Computed values

At the HSE06 on r²SCAN geometries level, an O atom (neighbours Ga at 1.95 Å (which has 4 O), Zn at 1.99 Å (4 O), In at 2.22 Å (4 O), In at 2.27 Å (6 O); 2.79 Å from the defect) at an O vacancy (charge +1; the missing O was bonded to 4 In; nearest metals In at 1.8 Å, In at 2.1 Å, In at 2.2 Å, In at 2.6 Å and In at 3.6 Å) in amorphous In-Ga-Zn oxide (In:Ga:Zn = 4:1:1) (remark: a learned potential made the glass; this form is never the stable one in HSE06) shows an integrated s spin density within the atom's PAW sphere of 0.007 electrons and a np↑ − np↓ within the atomic PAW sphere of 0.066 electrons.